compound; space group; system; method; result
4H-SiC; P63mc; Fe on Si's site, 4H polytype, charge 0, spin 2, on the hexagonal site of Si, about Cs symmetry, nucleus: C with 3 Si at 1.85 to 1.86 Å and 1 Fe at 1.98 Å, 1.98 Å from the atom with the most spin; HSE06; "isotropic ¹³C hyperfine coupling a 7.14 MHz; axial ¹³C hyperfine coupling b (A∥ = a + 2b) 4.12 MHz; net spin on the atom (in its Voronoi cell) 0.154 electrons; net s spin on the atom (in its PAW sphere) 0.006 electrons; net p spin on the atom (in its PAW sphere) 0.067 electrons"
cubic C; Fd3̄m; N substitutional next to the H interstitial, charge +1, spin 1/2, about C3v symmetry, nucleus: C with 4 C at 1.52 to 1.55 Å, 2.27 Å from the atom with the most spin, mean of 3 alike; DD-PBE0 on HSE06 geometries; "isotropic ¹³C hyperfine coupling a 25.2 MHz; axial ¹³C hyperfine coupling b (A∥ = a + 2b) 4.52 MHz; net spin on the atom (in its Voronoi cell) 0.034 electrons"